Computed values

Calculations on cubic MgCoRhSi [F-43m, no. 216] with DFT (r2SCAN) yield a computed band gap of 0.0 eV. Calculations on CaFe2O4-type BaDy2S4 with hybrid DFT (HSE06) (remark: 4f levels left out) yield a computed band gap of 2.6 eV.